{"formula": "KCu4MgV3O13", "sg": "P21/m", "xc": "r²SCAN+U", "bulk modulus B [GPa]": 98}
{"formula": "Mo5W2", "sg": "R-3m, #166", "xc": "r2SCAN meta-GGA", "ħω_p (r²SCAN) [eV]": 7.68, "line resistivity at 8 nm linewidth and 300 K (square cross-section, r2SCAN) [uOhm cm]": 12.3, "electrical resistivity due to phonon scattering at 77 K, calculated with Ziman's formula and the r2SCAN functional [uOhm cm]": 0.70, "τ_Drude (300 K, r2SCAN) [fs]": 13.3, "phonon-limited temperature coefficient of resistivity α (r2SCAN, 300 K) [% per K]": 0.379, "resistivity ratio of the least conductive to the most conductive direction at the r2SCAN level": 1.07}
{"formula": "Sr5In2Bi6", "sg": "Pbam", "case": "(110) surface", "xc": "r²SCAN+rVV10", "specific surface energy [J/m^2]": 0.63}
{"formula": "BeHf3N", "sg": "Cmcm, #63", "xc": "Ziman's formula (on r²SCAN's electron-phonon coupling, with PBEsol's spin-orbit correction)", "phonon-limited TCR at 300 K (r2SCAN, including any SOC correction) [% per K]": 0.385}
{"formula": "filled skutterudite As12CeRu4", "xc": "HSE06 hybrid DFT", "theoretical E_g [eV]": 0.00, "lab value": "optical gap 0.1 eV (filled skutterudite, optical)"}
{"formula": "Ca2Si3Zn2", "sg": "Cmcm, #63", "xc": "r2SCAN meta-GGA", "ρ_ph(300 K) along the best-conducting direction (r2SCAN) [uOhm cm]": 45.52}
{"formula": "As3Mg2PSn2", "sg": "C2, #5", "xc": "ensemble Monte Carlo (on r²SCAN's valleys corrected by HSE06)", "average electron velocity over the first 50 nm at 100 kV/cm [10⁷ cm/s]": 3.73, "electron drift velocity at 100 kV/cm [10⁷ cm/s]": 0.62}
{"formula": "Sr3Nb4O12", "sg": "Im-3m", "xc": "r2SCAN meta-GGA", "shear modulus of elasticity [GPa]": 102, "elastic modulus [GPa]": 255}